DFT results

According to RPBE on r2SCAN geometries, K on Ru's site in amorphous Ru70Ta30 (mean over sites) (remark: not checked against measurements; a learned potential made the glass; only 1 site gave a value; sites were chosen for an easy hop of the host's atom) has a barrier to hop into a neighbouring Ru vacancy of 0.29 eV.